reaction Ti(C6H6)2* → Ti(C6H6)* + C6H6* on Si-terminated C54-TiSi2(111) precovered with 1.7 C6H6 per nm², 1.82 nm² of surface per periodic cell / harmonic transition-state theory on RPBE//rev-vdW-DF2 (remark: the path may rise further; any barrier to entering the layer is left out; only an estimate, as no saddle converged; may be too fast, as any rise to the separated fragments isn't counted) / log10 of the reactive sticking probability at 300 °C, assuming no blocking by the layer -14.4
regular Si-Si bond + Cl near the SiO2/Si(001) interface (model 3), 1.6 Å deep in Si, measured from interface 1 / HISS (remark: one site in one model; the passivant doesn't stay bonded at the defect; the defect moves or rebonds away from this site; not checked against measurements) / dissociation energy for release of a free Cl atom, defect charge q = +1 in both initial and final states 2.72 eV / BE relative to gas-phase atomic Cl (EF − EV = 0 in Si, positive = favorable binding) 1.85 eV
decomposition of surface-bound CH3CH2I to surface-bound CH2CH2I and H on Ir(111) with 7.8 coadsorbed Cl atoms per nm², 1.03 nm² of surface per periodic cell / RPBE//rev-vdW-DF2 (remark: the barrier may be too high, as the path starts above the reactants' lowest state; the layer rearranges into a higher form than its reference, and a lower one may exist; the search may have missed a lower arrangement of the layer) / ETS − E(separately adsorbed products) 0.11 eV / transition-state level on the energy profile, with the gas-phase reactant as zero 2.12 eV / coverage-induced shift of the transition-state energy from its clean-surface value, both relative to the gas phase 1.98 eV
elemental ruthenium (P63/mmc, #194), N_i–v_Ru center / RPBE (remark: not checked against measurements) / ΔEf relative to the most stable N site 1.42 eV
unsupported 6-cation-layer (111) slab cleaved from ferroelectric o-Hf0.5Zr0.5O2 (Pca21), polar axis c, Hf and Zr in alternate planes, with 1 × (OH⁻ added on the positive face and H⁺ added on the negative face), doped with 1 Sr for Hf and 1 O vacancy per 45 Å² cell, dopants in the outermost cation layer at the polarization's positive face / PBEsol on r2SCAN+rVV10 geometries (remark: the same calculation in r2SCAN+rVV10 missed its lab check; includes a lasting rearrangement of the host; the doped film is only metastable with the dopants in the middle; includes a rearrangement of a face with the dopants in the middle) / Sr segregation energy relative to the central layer of the film, negative for favorable segregation -2.601 eV per Sr
perovskite BaZrO3 with 1 Ba replaced by Mg in a supercell of 8 formula units, stress-free, space group Amm2, pseudocubic axes a ≤ b ≤ c / LDA (remark: not checked against measurements; includes local shifts around the defects) / site-averaged Zr polar displacement δa 0.000 Å / mean Zr polar displacement ⟨ub⟩ 0.062 Å / average polar shift of Zr in the c direction 0.062 Å
bare Pt(111), N atom (in NH; bonded to H, and to 3 Pt of the surface) of the adsorbed product of the step NH2* → NH* + H* (earlier: NH2 is adsorbed alone), coverage 0.94 per nm² / r2SCAN ΔSCF on r2SCAN+rVV10 geometries (remark: not checked against measurements; the program warned about the relaxation's electronic state; the product may have lower forms) / XPS chemical shift of N 1s vs. N bonded to 3 H in NH3(g) (adsorbate-free surface work function added) -1.69 eV / initial-state N 1s binding energy shift (vs. N bound to 3 H in gaseous NH3, work function of the adsorbate-free surface added) 3.93 eV / final-state (FS) term of the N 1s CLS (ref. N bound to 3 H in NH3 gas, adsorbate-free surface WF added) -5.62 eV
T-phase (P4mm) BaTiO3 (001) layer between two grounded Pt (001) contacts, 17 cation planes thick, ending in BaO, fcc Pt strained to fit the film, abrupt single-domain model, with Ca in place of all the outermost cations at its top interface, polarized away from the top interface, reached by spontaneous reversal from the opposite polarity, planes counted from the interface that the polarization points away from / r2SCAN+rVV10 (remark: not checked against measurements) / out-of-plane polar displacement of cations relative to anions in cation layer 1 0.47 Å / out-of-plane polar displacement of cations relative to anions in cation layer 2 0.11 Å / out-of-plane polar displacement of cations relative to anions in cation layer 3 0.18 Å / out-of-plane polar displacement of cations relative to anions in cation layer 4 0.14 Å / out-of-plane polar displacement of cations relative to anions in cation layer 5 0.14 Å / out-of-plane polar displacement of cations relative to anions in cation layer 6 0.15 Å
the gas-phase protolysis TiHCl3 + H2 → TiH2Cl2 + HCl / ωB97X-D3(BJ) / new Ti–H bond length in the first product 1.67 Å / Mayer bond order of the first product's new titanium–hydrogen bond 0.97 / first product's Hirshfeld charge on titanium 0.48 e / d(H–Cl) of the new bond in the second product 1.28 Å / second-product Mayer bond order for the newly created H–Cl bond 0.99
gallium zinc oxide (amorphous, 5 Ga per 1 Zn), O atom (bonded to 3 Ga; 2.92 Å from the defect) at an O vacancy with one H 2.1 Å away (charge -1; as H on metal; the missing O was bonded to 3 Ga; the metals nearest to the vacant site are Ga at 1.5 Å, Ga at 1.7 Å, Ga at 2.5 Å, Ga at 3.5 Å and Zn at 3.5 Å) / r²SCAN (remark: such values missed their lab check; a learned potential made the glass; metals trap two of the electrons) / ¹⁷O QCC (C_Q) 6.19 MHz / ηQ 0.32
rhombohedral lanthanum aluminium oxide, N_O–v_Al center, ground-state structure at each charge state q / HSE06 (remark: rough, as the host's stress is far from linear; the pair may not be bound; not checked against measurements) / pressure coefficient of the (+1/-3) transition level relative to the valence band maximum 9 meV/GPa / pressure coefficient of the depth of the (+1/-3) charge transition level below the conduction band edge -18 meV/GPa
H interstitial in 4:1:1 (In:Ga:Sn) amorphous In-Ga-Sn oxide, sample #1, 155 atoms / HSE06 (relaxed in HSE06) + transition-state theory with r2SCAN prefactors (remark: a learned potential made the glass; the activation energy is too high, to judge by measurements on In-Ga-Zn oxides) / log10 of the defect diffusion coefficient in cm²/s for charge state +1 at 100 °C -18.4 / log10 of the defect diffusion coefficient in cm²/s for charge state +1 at 200 °C -14.9 / log10 of the defect diffusion coefficient in cm²/s for charge state +1 at 300 °C -12.6 / log10 of the defect diffusion coefficient in cm²/s for charge state +1 at 400 °C -11.0
α-quartz SiO2 (P3221), Be on Si's site, charge -1, spin 1/2, about C1 symmetry, nucleus: O with 2 Si at 1.61 to 1.62 Å, 2.66 Å from the atom with the most spin / r2SCAN on HSE06 geometries (remark: in a test radical the isotropic part was over 25% off the all-electron value) / isotropic hyperfine parameter a for ¹⁷O -9.25 MHz / axial component of the ¹⁷O hyperfine tensor, (A∥ − A_iso)/2 -2.46 MHz
heavily Cl-doped γ-InSe (R3m), [Cl] = 1.1×10²¹ cm⁻³ (6.25% of Se sites), bulk layered compound, periodically repeated neutral dopant, 3-fold In-coordinated site in the top half of its layer along z, undoped r2SCAN+rVV10 lattice parameters, scalar-relativistic / r2SCAN on r2SCAN+rVV10 geometries (remark: not checked against measurements; the sampled k-points may miss some valleys) / Fermi level referenced to the CBM in the charged, jellium-compensated undoped cell with as many conduction electrons 0.853 eV
fluorinated m-ZrO2(-111) with 18.0 F/nm², reaction Zr(acac)2* + F* + Sn(acac)2(g) → Zr(acac)3* + SnF(acac)(g) at a top Zr atom (originally bonded to 6 F; already out on the surface, 6.4 Å from its lattice site), for a reconstructed variant of the surface, lateral cell area 1.33 nm² / rev-vdW-DF2//r2SCAN+rVV10 (remark: not checked against measurements; crowded by its periodic images; the surface has many rebuilt forms, and lower ones may exist; the surface is metastable, as it has a lower form) / reaction energy of the ligand's uptake -0.19 eV
wurtzite GaN (P63mc), Fe on Ga's site next to Zn on Ga's site, charge -1, spin 5/2, about Cs symmetry, nucleus: N with 2 Ga at 1.91 Å, 1 Fe at 1.92 Å and 1 Zn at 2.03 Å, 1.92 Å from the atom with the most spin / r2SCAN on HSE06 geometries (remark: the sign means little, as η is near 1) / ¹⁴N NQCC 0.71 MHz
gallium vacancy in the vicinity of the interface between a pseudomorphic Al0.25Ga0.75N layer and GaN(0001), 3.5-Å depth in Al0.25Ga0.75N relative to interface 2, where Al0.25Ga0.75N meets the (000-1) N-face of GaN, 4 bonds to N / HISS (remark: one site in one model; a metastable level in HSE06; the defect moves or rebonds away from this site; includes a wider rearrangement of the stack; a broken-symmetry spin state; the same calculation in HSE06 missed its lab check) / defect transition level (+2/+1) above EV of GaN 0.21 eV
gallium zinc oxide (amorphous, 1 Ga per 5 Zn), Zn atom (bonded to 4 O at 1.93 to 2.07 Å), pristine structure from quench run 6 / HSE06 on r2SCAN geometries (remark: such values missed their lab check; a learned potential made the glass) / C_Q (e²qQ/h) of ⁶⁷Zn 15.5 MHz
Si-Si bond-breaking attack of OH⁻(aq) on the Si(SiH3)F2-SiH3 cluster model of silicon, 1 M etchant, 2 more waters treated explicitly, associative channel / ωB97M-V/C-PCM//B3LYP-D4 (remark: this method missed its lab check; no saddle was found, so a constrained structure stands in for it; in ωB97M-V/SMD it lies below a neighboring minimum, so is no barrier from that side) / ΔG_TS1 relative to the sum of the isolated reactants (Si–O bond making, T = 25 °C) 38.6 kJ/mol
4H-carborundum, Sc_Si–Si_C center, 4H polytype, charge 0, spin 1/2, on the quasi-cubic site of C and the quasi-cubic site of Si, about C3v symmetry, nucleus: Si with 4 C at 1.90 Å, 3.22 Å from the atom with the most spin / HSE06 (remark: the isotropic part lacks core polarization) / isotropic ²⁹Si hyperfine parameter A_iso -25.9 MHz / anisotropic HF interaction constant b for ²⁹Si (defined by A∥ = a + 2b) -0.37 MHz
intermediate in the gas-phase ligand metathesis Mo(CH2CHCH2)4 + BH3 → MoH(CH2CHCH2)3 + BH2CH2CHCH2, singlet state, after bond formation but before bond cleavage / ωB97X-D3(BJ) / r(B–C) for the bond made in the reaction 1.63 Å / Mayer bond index of the B-C bond that the reaction creates 0.97
fluorinated α-Al2O3(0001), with 15.3 bridging F per nm², recoil ejection of F from the surface, kick 25° from the outward normal at a random open azimuth to the F atom, which has 2 F-Al bonds to the surface and is outermost, 1.37 nm² cell at 0 K, one trajectory after a recoil of 9.549 eV / r2SCAN molecular dynamics / displacement of F along the outward surface normal after 67.68 fs 3.53 Å
tungsten hemicarbide (P-31m, #162), Rh_W / r²SCAN / Rh Bader charge -0.12 e / atomic magnetic moment of rhodium 0 μ_B / defect relaxation volume -0.2 Å³ / minimum Rh-C distance 2.06 Å
amorphous SiO2 on β-Ga2O3(-201), O atom (bonded to 1 Si at 1.59 Å and 1 Ga at 1.81 Å with an angle of 137°; 3.1 Å from the defect's centre; 1.1 Å into the amorphous SiO2 from the interface) at interstitial H (charge -1; 1.1 Å into the β-Ga2O3 from the interface) in a stack / r2SCAN ΔSCF on HSE06 geometries (remark: atoms' shifts narrowly missed their lab check; one small model of the interface; includes a wider rearrangement of the stack; a lower structure may be missing; includes this model's interface dipole) / O 1s core-level shift relative to the mean line in defect-free β-Ga2O3 -0.59 eV
amorphous Ga2O3, Ga atom (bonded to 5 O and 1 H; to 5 O without the defect; 2.15 Å from the defect) at interstitial H (charge -1; as H on metal; nearest metals Ga at 1.5 Å, Ga at 2.2 Å, Ga at 2.7 Å, Ga at 2.8 Å and Ga at 2.9 Å) / r²SCAN (remark: such values missed their lab check; a learned potential made the glass; usually not the lowest form at this charge) / nuclear quadrupole coupling constant C_Q of ⁷¹Ga -12.2 MHz / ηQ 0.60
bond-breaking step that turns adsorbed SiH4 into adsorbed SiH3 plus hydrogen adatom on Co/Si-terminated CoSi2(110) / r2SCAN+rVV10//rev-vdW-DF2 (remark: the same calculation in rev-vdW-DF2 missed its lab check; it probably has a faster way to split; no saddle, as the path falls straight to the products; a reactant or product has no intact minimum) / apparent barrier along the proposed path, referenced to the gas-phase reactant -0.19 eV
molybdenum (Im-3m, #229), cleavage along a (100) plane doped with Ta at Mo sites, Ta areal density 2.52 nm⁻², i.e. 1 per 4 in-plane primitive cells, uncharged cell, interlayer spacing 1.58 Å at the cut / r²SCAN (remark: this method missed its lab check; may be of another magnetic state; r2SCAN probably overstates the clean faces' magnetism) / relaxed ΔW_sep per Ta atom (bulk-to-surface E_seg, negative if embrittling) 0.30 eV / change in relaxed work of separation ΔW_sep/W_sep,0 relative to the pure crystal 1.8 %
elemental silicon (Fd-3m, #227), Na_i at the core of the undissociated screw dislocation, Burgers vector 1/2⟨110⟩, line along ⟨110⟩, core structure: glide set, reconstructed with a double period, one defect per 15.4 Å of line / r²SCAN / shortest interatomic distance from Na in the bulk crystal (charge state +1) 2.51 Å / Löwdin charge of Na in the bulk, charge state +1 0.76 e
hexagonal La2O3 (P-3m1), Sb on La's site, net spin 1 μB at charge -1 and 0 μB at charge -2, in a metastable form at charge -2 / DD-r2SCAN (remark: one charge is never the lowest (negative U)) / (-1/-2) double acceptor level above the valence band 4.27 eV / (-1/-2) double acceptor level below the conduction band 1.77 eV
solid Cu(C8H23Si3)(C11H20N2) (C8H23Si3 has SMILES CC[Si-]([Si](C)(C)C)[Si](C)(C)C, C11H20N2 has SMILES CC(C)(C)n1[c-][n+](C(C)(C)C)cc1), molecular crystal, space group P-1, Z = 2 in the primitive cell / r2SCAN+rVV10//rev-vdW-DF2 (remark: the same calculation in rev-vdW-DF2 missed its lab check on differences between like compounds; melting and decomposition are ignored) / log10(p_vap/Pa) at 25 °C -6.6 / log10(p_vap/Pa) at 125 °C -0.1 / log10(p_vap/Pa) at 175 °C 2.0 / log10(p_vap/Pa) at 225 °C 3.7 / T_sub at a vapor pressure of 1 Torr 451 K
vanadium(III) nitride (Fm-3m, #225), under [111] uniaxial tensile stress / r²SCAN (remark: in r2SCAN the structure is unstable, or nearly so, even before it's strained) / lateral strain normal to both the tensile axis and [1-10] at 15% elongation -4.6 % / lateral strain normal to both the tensile axis and [1-10] at 17.5% elongation -5.2 % / lateral strain normal to both the tensile axis and [1-10] at 20% elongation -5.7 % / lateral strain normal to both the tensile axis and [1-10] at 22.5% elongation -6.1 % / lateral strain normal to both the tensile axis and [1-10] at 25% elongation -6.6 % / lateral strain normal to both the tensile axis and [1-10] at 27.5% elongation -7.0 %
t-ZrO2 (001) slab in vacuum (P42/nmc, 5 cation layers), Miller indices referred to a 3.6 × 3.6 × 5.2 Å cell, clean surface / LDA on r2SCAN+rVV10 geometries (remark: not checked against measurements; it may have no barrier to the lower form; only metastable) / E_surf (mean of both faces) 1.66 J/m² / E − E(bulk monoclinic P21/c) 590.0 meV per cation / magnitude of the vacuum-level step across the film 0.01 eV